Fe7Co (Im-3m, no. 229) by LDA -> density of states within about 0.4 eV of the Fermi level 1.089 states/eV per atom, spin polarisation near the Fermi level 10.96 %, largest spin moment on one atom 2.154 μB
MnCrGe2 (Fm-3m), (110) surface, 6.2 Å film by LDA -> work function 4.76 eV
Ga2Al3Sb5 (C2, no. 5), (100) face, film 14.6 angstroms in thickness by r²SCAN+rVV10 (remark: doubtful: it includes the strain energy of another functional's geometry) -> surface energy 1.08 J/m2
CaS (R-3m, no. 166), substitutional Cl on the S site, (111)-oriented, in-plane biaxial strain of +1.2%, 1 of 16 sites doped by GGA-PBE -> lattice constant a 4.086 Å, lattice constant c 9.809 Å, mean distance from the doped site to its 6 nearest neighbours 2.975 Å, change in volume per atom -0.186 %